{"formula": "Ti₂SiS₅", "sg": "P1, triclinic", "xc": "r2SCAN+rVV10", "remark": "the magnetic order is undecided", "site magnetic moment (max.) [Bohr magnetons]": 0.25, "μ_0M_s [T]": 0.01, "abs((N_↑ − N_↓)/(N_↑ + N_↓)) at E_F [%]": 0.00, "energy of the lowest non-ferromagnetic order relative to the ferromagnetic state [meV per magnetic atom]": 1}
{"formula": "CoBe", "sg": "Pm-3m", "xc": "DFT-r2SCAN", "remark": "the magnetic order is undecided", "site magnetic moment (max.) [Bohr magnetons]": 0.51, "μ_0M_s [T]": 0.31, "abs((N_↑ − N_↓)/(N_↑ + N_↓)) at E_F [%]": 64, "energy of the lowest non-ferromagnetic order relative to the ferromagnetic state [meV per magnetic atom]": 3.1}
{"formula": "Ta2NbCo9", "sg": "P-3m1", "xc": "DFT-r2SCAN", "site magnetic moment (max.) [Bohr magnetons]": 0.85, "μ_0M_s [T]": 0.45, "abs((N_↑ − N_↓)/(N_↑ + N_↓)) at E_F [%]": 91, "energy of the lowest non-ferromagnetic order relative to the ferromagnetic state [meV per magnetic atom]": 14}
{"formula": "PdCu₂GeO₅", "sg": "P1̄, triclinic", "xc": "DFT-r2SCAN", "site magnetic moment (max.) [Bohr magnetons]": 0.61, "μ_0M_s [T]": 0.00, "energy of the lowest non-ferromagnetic order relative to the ferromagnetic state [meV per magnetic atom]": -41}
{"formula": "Ca6Pd5RhF24", "sg": "Fmmm", "xc": "DFT-HSE06", "remark": "the magnetic order is undecided", "site magnetic moment (max.) [Bohr magnetons]": 0.66, "μ_0M_s [T]": 0.02, "energy of the lowest non-ferromagnetic order relative to the ferromagnetic state [meV per magnetic atom]": 0.0}
{"formula": "Ti₂OSe₂", "sg": "P6₃/m, hexagonal", "xc": "HSE06+D3", "remark": "the magnetic order is undecided", "site magnetic moment (max.) [Bohr magnetons]": 0.68, "μ_0M_s [T]": 0.00}
{"formula": "Ir₂NiO₅", "sg": "Cmcm, orthorhombic", "xc": "r2SCAN+U", "site magnetic moment (max.) [Bohr magnetons]": 1.66, "μ_0M_s [T]": 0.00, "abs((N_↑ − N_↓)/(N_↑ + N_↓)) at E_F [%]": 0.00, "energy of the lowest non-ferromagnetic order relative to the ferromagnetic state [meV per magnetic atom]": -134}
{"formula": "ScMnMg₃N₄", "sg": "P2/c, monoclinic", "xc": "DFT-r2SCAN", "site magnetic moment (max.) [Bohr magnetons]": 2.78, "energy of the lowest non-ferromagnetic order relative to the ferromagnetic state [meV per magnetic atom]": -332}
{"formula": "Rh₂AlFeCu₂O₇", "sg": "R3m, rhombohedral", "xc": "r2SCAN+U+rVV10", "remark": "the magnetic order is undecided", "site magnetic moment (max.) [Bohr magnetons]": 3.58, "μ_0M_s [T]": 0.00}
{"formula": "IrLi₃O₃", "sg": "P4₂/mnm, tetragonal", "xc": "DFT-r2SCAN", "site magnetic moment (max.) [Bohr magnetons]": 0.48, "μ_0M_s [T]": 0.00, "energy of the lowest non-ferromagnetic order relative to the ferromagnetic state [meV per magnetic atom]": -4}
{"formula": "copper zirconate", "sg": "Pnma, orthorhombic", "xc": "DFT-r2SCAN", "site magnetic moment (max.) [Bohr magnetons]": 0.62, "μ_0M_s [T]": 0.00, "energy of the lowest non-ferromagnetic order relative to the ferromagnetic state [meV per magnetic atom]": -44}
{"formula": "Ca3La2Fe2Nb2As2N6S", "sg": "I4/mmm", "xc": "DFT-r2SCAN", "site magnetic moment (max.) [Bohr magnetons]": 2.88, "μ_0M_s [T]": 0.00, "abs((N_↑ − N_↓)/(N_↑ + N_↓)) at E_F [%]": 0.00, "energy of the lowest non-ferromagnetic order relative to the ferromagnetic state [meV per magnetic atom]": -333}
{"formula": "ZnNi₂MoP₃", "sg": "P4/nmm, tetragonal", "xc": "r2SCAN+rVV10", "remark": "the magnetic order is undecided", "site magnetic moment (max.) [Bohr magnetons]": 0.46, "μ_0M_s [T]": 0.00, "abs((N_↑ − N_↓)/(N_↑ + N_↓)) at E_F [%]": 0.00, "energy of the lowest non-ferromagnetic order relative to the ferromagnetic state [meV per magnetic atom]": -1}
{"formula": "MoPbO₃", "sg": "Fd3̄m, cubic", "xc": "r2SCAN+U", "site magnetic moment (max.) [Bohr magnetons]": 0.97, "μ_0M_s [T]": 0.24, "abs((N_↑ − N_↓)/(N_↑ + N_↓)) at E_F [%]": 92}
{"formula": "Sn₃Mn₅Zr₂", "sg": "I4/mmm, tetragonal", "xc": "DFT-r2SCAN", "remark": "the magnetic order is undecided", "site magnetic moment (max.) [Bohr magnetons]": 4.03, "μ_0M_s [T]": 0.00, "abs((N_↑ − N_↓)/(N_↑ + N_↓)) at E_F [%]": 0.00, "energy of the lowest non-ferromagnetic order relative to the ferromagnetic state [meV per magnetic atom]": -71}
{"formula": "BiSnMn₂", "sg": "Pnma, orthorhombic", "xc": "DFT-r2SCAN", "site magnetic moment (max.) [Bohr magnetons]": 3.87, "μ_0M_s [T]": 0.93, "abs((N_↑ − N_↓)/(N_↑ + N_↓)) at E_F [%]": 30, "energy of the lowest non-ferromagnetic order relative to the ferromagnetic state [meV per magnetic atom]": 94}
{"formula": "VNiO₂", "sg": "R3̄m, rhombohedral", "xc": "DFT-HSE06", "site magnetic moment (max.) [Bohr magnetons]": 2.23, "μ_0M_s [T]": 0.00, "energy of the lowest non-ferromagnetic order relative to the ferromagnetic state [meV per magnetic atom]": -97}
{"formula": "FeCaAs₂", "sg": "P2₁/m, monoclinic", "xc": "DFT-PBEsol", "site magnetic moment (max.) [Bohr magnetons]": 1.22, "μ_0M_s [T]": 0.00, "abs((N_↑ − N_↓)/(N_↑ + N_↓)) at E_F [%]": 0.00, "energy of the lowest non-ferromagnetic order relative to the ferromagnetic state [meV per magnetic atom]": -19}
{"formula": "WMn₂O₇", "sg": "P2₁/c, monoclinic", "xc": "r2SCAN+U+rVV10", "site magnetic moment (max.) [Bohr magnetons]": 2.52, "μ_0M_s [T]": 0.00, "energy of the lowest non-ferromagnetic order relative to the ferromagnetic state [meV per magnetic atom]": -15}
{"formula": "CuTiO₅Te", "sg": "P2₁/c, monoclinic", "xc": "r2SCAN+rVV10", "site magnetic moment (max.) [Bohr magnetons]": 0.66, "μ_0M_s [T]": 0.00, "energy of the lowest non-ferromagnetic order relative to the ferromagnetic state [meV per magnetic atom]": -7.9}
{"formula": "Ir₂Li₆O₇", "sg": "C2/m, monoclinic", "xc": "DFT-r2SCAN", "site magnetic moment (max.) [Bohr magnetons]": 1.08, "μ_0M_s [T]": 0.00, "energy of the lowest non-ferromagnetic order relative to the ferromagnetic state [meV per magnetic atom]": -164.6}
{"formula": "Ni₂YC₂", "sg": "P4/nmm, tetragonal", "xc": "DFT-r2SCAN", "remark": "the magnetic order is undecided", "site magnetic moment (max.) [Bohr magnetons]": 0.08, "μ_0M_s [T]": 0.02, "abs((N_↑ − N_↓)/(N_↑ + N_↓)) at E_F [%]": 22, "energy of the lowest non-ferromagnetic order relative to the ferromagnetic state [meV per magnetic atom]": 0.0}
{"formula": "SrFeO₄B", "sg": "Pnma, orthorhombic", "xc": "r2SCAN+U", "site magnetic moment (max.) [Bohr magnetons]": 3.90, "μ_0M_s [T]": 0.00, "energy of the lowest non-ferromagnetic order relative to the ferromagnetic state [meV per magnetic atom]": -61}
{"formula": "palladium monocarbide", "sg": "P3, trigonal", "xc": "r2SCAN+rVV10", "remark": "the magnetic order is undecided", "site magnetic moment (max.) [Bohr magnetons]": 0.48, "μ_0M_s [T]": 0.17, "abs((N_↑ − N_↓)/(N_↑ + N_↓)) at E_F [%]": 73, "energy of the lowest non-ferromagnetic order relative to the ferromagnetic state [meV per magnetic atom]": 0.0}